First-principles data

We ran SCAN+rVV10 on a neutral Pb-on-Ca antisite (PbCa) in monoclinic Ca1 Pb1 Se4 Sr2 (space group P2/m) (32-atom cell, from the pure elements) (remark: doubtful: it includes the strain energy of another functional's geometry) and found that its defect formation energy is 3.47 eV.
We ran r2SCAN+D3(BJ)-ATM on a neutral missing B atom (VB) (site 5 of 6) in monoclinic As5 B6 Sb1 (space group Pm) (48-atom cell, from the pure elements) (remark: doubtful: it includes the strain energy of another functional's geometry) and found that its defect formation energy is 2.19 eV.